HSE06 (relaxed in HSE06) predicts that the interstitial O<sub>2</sub> molecule in InGaZnO<sub>4</sub> (amorphous) (void-edge site that at charge 0 holds triplet O<sub>2</sub> bound end-on to In, O–In = 2.63 Å, distal O not bonded to a metal) (remark: a learned potential made the glass; not checked against measurements, and a related check on crystals missed; one site in one model) has an effective electron correlation energy (U) of -0.29 eV.
HSE06 predicts that H interstitial near SiO<sub>2</sub> on polar-face 4H-SiC (4.6 Å into the 4H-SiC from interface 1, the Si face, (0001), of 4H-SiC against SiO2, bonded to 1 C + 1 Si at charge +1, bonded to 3 Si at charge -1) (remark: one site in one model; its depth differs with its charge; this method missed its lab check) has an effective correlation energy U_eff at charge state 0 of -1.10 eV.